Computed values

* La-doped monoclinic Hf$_{0.5}$Zr$_{0.5}$O$_2$ (P21/c) with La on 6.25% of cation sites and charge-compensating vacancies on 1.56% of O sites, clamped to the polar phase's (001) plane at +2% biaxial strain, in its own lowest orientation, one quasi-random Hf15Zr15La2O63 cell: r²SCAN+rVV10 mean atomic charge of La from Bader analysis 2.14 e, mean atomic charge of Hf from Bader analysis 2.72 e, mean atomic charge of Zr from Bader analysis 2.68 e, mean atomic charge of O from Bader analysis -1.35 e
* polar orthorhombic (Pca21) Hf0.5Zr0.5O2 with La on 6.25% of the cation sites and compensating vacancies on 1.56% of the O sites, stress-free, one quasi-random Hf15Zr15La2O63 cell: r²SCAN+rVV10 mean atomic charge of La from Bader analysis 2.14 e, mean atomic charge of Hf from Bader analysis 2.73 e, mean atomic charge of Zr from Bader analysis 2.68 e, mean atomic charge of O from Bader analysis -1.36 e
* vacancy-compensated La-doped Pca2₁ ZrO$_2$, La on 6.25% of cation sites and vacancies on 1.56% of O sites, (001) film at -3% biaxial strain, one quasi-random Zr30La2O63 cell: r²SCAN+rVV10 mean atomic charge of La from Bader analysis 2.13 e, mean atomic charge of Zr from Bader analysis 2.68 e, mean atomic charge of O from Bader analysis -1.34 e
* P21/c ZrO$_2$ with 6.25% of the cations replaced by La and 6.25% by Ta, clamped to the polar phase's (001) plane at 0% biaxial strain, in its own lowest orientation, one quasi-random Zr28La2Ta2O64 cell: r²SCAN+rVV10 mean atomic charge of La from Bader analysis 2.14 e, mean atomic charge of Zr from Bader analysis 2.68 e, mean atomic charge of Ta from Bader analysis 3.03 e, mean atomic charge of O from Bader analysis -1.33 e
* vacancy-compensated antipolar Pbca-HfO$_2$ (12.5 cation% La, 6.25 cation% Ge, 3.12% of O sites vacant), stress-free, one quasi-random Hf26La4Ge2O62 cell: r²SCAN+rVV10 mean atomic charge of La from Bader analysis 2.15 e, mean atomic charge of Hf from Bader analysis 2.72 e, mean atomic charge of Ge from Bader analysis 2.50 e, mean atomic charge of O from Bader analysis -1.36 e
* HfO$_2$, tetragonal, S.G. P42/nmc, cation sites 6.25% La and 6.25% Nb, clamped to the polar phase's (001) plane at 0% biaxial strain, in its own lowest orientation, one quasi-random Hf28La2Nb2O64 cell: r²SCAN+rVV10 (remark: the tetragonal cell is distorted, and is tetragonal only on average) mean atomic charge of La from Bader analysis 2.16 e, mean atomic charge of Hf from Bader analysis 2.74 e, mean atomic charge of Nb from Bader analysis 2.85 e, mean atomic charge of O from Bader analysis -1.35 e
* tetragonal P42/nmc phase of ZrO$_2$ with La (3.12% of cation sites) and Gd (3.12% of cation sites), charge-balanced by vacancies on 1.56% of the O sublattice, stress-free, one quasi-random Zr30LaGdO63 cell: r²SCAN+rVV10 mean atomic charge of La from Bader analysis 2.14 e, mean atomic charge of Zr from Bader analysis 2.69 e, mean atomic charge of Gd from Bader analysis 2.23 e, mean atomic charge of O from Bader analysis -1.35 e
* La-doped monoclinic ZrO$_2$ (P21/c) with La on 12.5% of cation sites and charge-compensating vacancies on 3.12% of O sites, stress-free, one quasi-random Zr28La4O62 cell: r²SCAN+rVV10 mean atomic charge of La from Bader analysis 2.15 e, mean atomic charge of Zr from Bader analysis 2.67 e, mean atomic charge of O from Bader analysis -1.34 e
* lanthanum- and aluminum-doped HfO$_2$ in the nonpolar Pbcn o-phase (3.12% and 3.12% of cation sites, respectively) with a compensating oxygen deficiency of 1.56% of the O sites, stress-free, one quasi-random Hf30LaAlO63 cell: r²SCAN+rVV10 mean atomic charge of La from Bader analysis 2.13 e, mean atomic charge of Hf from Bader analysis 2.73 e, mean atomic charge of Al from Bader analysis 2.60 e, mean atomic charge of O from Bader analysis -1.38 e
* tetragonal (P42/nmc) ZrO2 with La on 6.25% of the cation sites, Si on 3.12% of the cation sites and compensating vacancies on 1.56% of the O sites, stress-free, one quasi-random Zr29La2SiO63 cell: r²SCAN+rVV10 mean atomic charge of La from Bader analysis 2.16 e, mean atomic charge of Zr from Bader analysis 2.69 e, mean atomic charge of Si from Bader analysis 3.30 e, mean atomic charge of O from Bader analysis -1.36 e
* tetragonal (P42/nmc) ZrO2 with La on 6.25% of the cation sites and Mo on 3.12% of the cation sites, stress-free, one quasi-random Zr29La2MoO64 cell: r²SCAN+rVV10 mean atomic charge of La from Bader analysis 2.16 e, mean atomic charge of Zr from Bader analysis 2.69 e, mean atomic charge of Mo from Bader analysis 2.81 e, mean atomic charge of O from Bader analysis -1.33 e
* antipolar orthorhombic (Pbca) ZrO2 with La on 12.5% of the cation sites and compensating vacancies on 3.12% of the O sites, with the dopants filling adjacent cation planes in turn, normal to the polar phase's a axis, stress-free, Zr28La4O62 cell: r²SCAN+rVV10 mean atomic charge of La from Bader analysis 2.15 e, mean atomic charge of Zr from Bader analysis 2.68 e, mean atomic charge of O from Bader analysis -1.35 e